Computed values

## low-density amorphous InGaZnO4 (4.75 g/cm³), O atom (bonded to 1 In, 1 Ga and 1 Zn; 3.86 Å from the defect) at an O vacancy (charge +2; the missing O was bonded to 1 In and 2 Ga; nearest metals Ga at 1.9 Å, Ga at 2.0 Å, In at 2.4 Å, Ga at 3.3 Å and Ga at 3.5 Å)
HSE06 on r2SCAN geometries results
remark: such values missed their lab check; a learned potential made the glass
C_Q(¹⁷O): 4.33 MHz